We ran transition-state theory on PBEsol with r²SCAN+rVV10's prefactor on a lone Mo adatom on the Ga-alloyed Cu(111) surface, with Ga in 25% of top-layer sites (remark: not checked against measurements; the added element's arrangement is assumed) and found that its per-path rate constant for hopping in the lowest-barrier direction at 25 °C is 8.9e+09 s⁻¹ and its per-path rate constant for hopping in the lowest-barrier direction at 100 °C is 2.3e+10 s⁻¹.